Simulation summary

At the r2SCAN+rVV10 level, tetrakis(ethylmethylamido)hafnium adsorbed on bare Cu(100) slab (cell footprint 1.01 nm²) (remark: crowded by its periodic images) shows a shortest distance from the molecule's Hf to the surface's Cu of 2.91 Å, a shortest distance from the molecule's N to the surface's Cu of 2.11 Å, an elongation of the molecule's most stretched Hf-N bond on adsorption of 6 % and a net Bader charge of the adsorbed molecule of -0.01 e.